Calculated properties

1. monoclinic AuCa3Si3 [C2/m, #12]: DFT-r2SCAN electronic density of states at the Fermi level N(EF) 0.22 per eV per atom
2. tetragonal Ni14FeW [P4/mmm, #123]: DFT-r2SCAN electronic density of states at the Fermi level N(EF) 1.09 per eV per atom
3. orthorhombic MnSmSi2 [Cmcm, #63]: DFT-r2SCAN electronic density of states at the Fermi level N(EF) 0.28 per eV per atom
4. Mn3Ge2 [R-3m]: DFT-r2SCAN electronic density of states at the Fermi level N(EF) 0.41 per eV per atom
5. NiPS [Pmn21]: DFT-r2SCAN electronic density of states at the Fermi level N(EF) 0.49 per eV per atom
6. Ga [Cmce]: DFT-r2SCAN electronic density of states at the Fermi level N(EF) 0.16 per eV per atom
7. tetragonal Rh2MoZr3 [P4/mmm, #123]: DFT-r2SCAN electronic density of states at the Fermi level N(EF) 0.63 per eV per atom
8. tetragonal Al3Rh2Mn [P4/mmm, #123]: DFT-r2SCAN electronic density of states at the Fermi level N(EF) 0.24 per eV per atom
9. PdPt12Cu3 [P4/mmm]: DFT-r2SCAN electronic density of states at the Fermi level N(EF) 0.83 per eV per atom
10. rhombohedral Zn3AuNa2 [R-3m, #166]: DFT-r2SCAN electronic density of states at the Fermi level N(EF) 0.45 per eV per atom
11. tetragonal Sn2ZnRhSr [P4/nmm, #129]: DFT-r2SCAN electronic density of states at the Fermi level N(EF) 0.41 per eV per atom
12. Ca3ScAl8 [P3m1]: DFT-r2SCAN electronic density of states at the Fermi level N(EF) 0.48 per eV per atom
13. Y15HfO24 [C2]: DFT-r2SCAN electronic density of states at the Fermi level N(EF) 0.11 per eV per atom
14. tetragonal PdMnNb2 [P4/mmm, #123]: DFT-r2SCAN electronic density of states at the Fermi level N(EF) 0.47 per eV per atom
15. rhombohedral PdSe2 [R-3m, #166]: r²SCAN+rVV10 electronic density of states at the Fermi level N(EF) 0.21 per eV per atom
16. monoclinic Ag4Mg2Ba3 [C2/m, #12]: DFT-r2SCAN electronic density of states at the Fermi level N(EF) 0.70 per eV per atom